{"formula": "Al2RuTi", "sg": "Fm-3m", "xc": "r2SCAN", "density [g/cm³]": 5.825, "mean distance to the nearest neighbour [Å]": 2.658, "lattice constant a [Å]": 6.139, "mean distance from the Ru site to its 8 nearest neighbours [Å]": 2.658}
{"formula": "Fe2Al3", "sg": "P-3m1", "xc": "HSE06", "remark": "not the ground state", "theoretical band gap [eV]": 0.00}